DFT results

## PtNiSi<sub>2</sub> (Pmn2<sub>1</sub>, No. 31), -3% uniaxial deformation along [010]
optB88-vdW results
electronic DOS in a window of about ±0.2 eV centered on the Fermi energy: 0.294 states/eV per atom

## WReS4 (P-6m2), on the lattice of WReSe4
rev-vdW-DF2 results
electronic DOS in a window of about ±0.2 eV centered on the Fermi energy: 0.440 states/eV per atom

## CoCuAl<sub>3</sub> (P3m1, No. 156)
GGA-PBEsol results
electronic DOS in a window of about ±0.2 eV centered on the Fermi energy: 0.275 states/eV per atom
intraband plasma frequency ω<sub>p</sub> (isotropic average): 4.734 eV
ω<sub>p</sub> (basal plane): 5.127 eV
unscreened plasma frequency along c: 3.831 eV
direction-averaged ρλ: 15.32 10⁻¹⁶ Ω m²
bulk resistivity × MFP, basal plane: 12.96 10⁻¹⁶ Ω m²

## K<sub>4</sub>CuCrS<sub>4</sub> (I222, No. 23), ε<sub>biax</sub> = +2% in the (001) plane
PW91 results
electronic DOS in a window of about ±0.2 eV centered on the Fermi energy: 0.523 states/eV per atom
degree of spin polarisation around E<sub>F</sub>: 100 %
largest on-site spin moment: 2.746 μB

## AgAu<sub>4</sub>Pd (P-6m2, No. 187), at p = 12 GPa
GGA-PBE results
electronic DOS in a window of about ±0.2 eV centered on the Fermi energy: 0.328 states/eV per atom

## InCuO (Cmme, No. 67)
WC results
remark: doubtful
electronic DOS in a window of about ±0.2 eV centered on the Fermi energy: 0.104 states/eV per atom

## bcc La
r²SCAN+rVV10 results
electronic DOS in a window of about ±0.2 eV centered on the Fermi energy: 2.718 states/eV per atom
average band velocity magnitude at E<sub>F</sub>: 2.988 10⁵ m/s
energy relative to hcp: 94.98 meV per atom

## LaBiFe<sub>2</sub>O<sub>6</sub> (R32, No. 155)
GGA-PBEsol results
electronic DOS in a window of about ±0.2 eV centered on the Fermi energy: 0.553 states/eV per atom
degree of spin polarisation around E<sub>F</sub>: -64.88 %
largest on-site spin moment: 2.659 μB

## In2AlNSb2 (Imm2)
GGA-PBEsol results
remark: doubtful
electronic DOS in a window of about ±0.2 eV centered on the Fermi energy: 0.338 states/eV per atom

## HgZnSe<sub>2</sub> (R-3m, No. 166), lattice fixed to that of PbZnSe<sub>2</sub>
r²SCAN results
electronic DOS in a window of about ±0.2 eV centered on the Fermi energy: 0.382 states/eV per atom

## hcp Cu, ε<sub>biax</sub> = +2.25% in the (10-10) plane
LAK results
electronic DOS in a window of about ±0.2 eV centered on the Fermi energy: 0.310 states/eV per atom
average band velocity magnitude at E<sub>F</sub>: 10.26 10⁵ m/s

## AuSn<sub>2</sub> (Fm-3m, No. 225), lattice fixed to that of IrSn<sub>2</sub>
PBEsol+SOC results
electronic DOS in a window of about ±0.2 eV centered on the Fermi energy: 0.495 states/eV per atom

## WSn3S7Se, sheet
r²SCAN+SOC results
electronic DOS in a window of about ±0.2 eV centered on the Fermi energy: 0.332 states/eV per atom
mean in-plane stiffness (2D Young's modulus): 67.07 N/m

## TiMo<sub>3</sub>N<sub>4</sub> (P2/m, No. 10)
SCAN results
electronic DOS in a window of about ±0.2 eV centered on the Fermi energy: 0.414 states/eV per atom

## VPtNi (Imm2), -2.4% biaxial strain in the (010) plane
GGA-PBE results
electronic DOS in a window of about ±0.2 eV centered on the Fermi energy: 0.792 states/eV per atom
average band velocity magnitude at E<sub>F</sub>: 3.813 10⁵ m/s
elastic strain energy: 12.37 meV per atom
average in-plane stress (σ<sub>xx</sub> + σ<sub>yy</sub>)/2 (tensile > 0): -6.752 GPa

## Co3PdMn2 (P3m1), +2.25% shear strain between [0001] and [11-20]
r²SCAN results
electronic DOS in a window of about ±0.2 eV centered on the Fermi energy: 0.886 states/eV per atom
degree of spin polarisation around E<sub>F</sub>: -23.91 %
largest on-site spin moment: 2.325 μB